According to PBEsol, the (110) surface of GeNi2Si in Pmm2, no. 25 (slab thickness = 9.0 Å) has an avg. NN distance rNN of 2.317 Å, a film thickness measured between the outermost atomic centers of 7.099 Å and a shortest interatomic distance d_min of 2.264 Å. At the LDA level, an isolated sheet of BrClHf2N2 in R3m, no. 160 (2-layer slab) (remark: doubtful) shows an IP of 6.29 eV.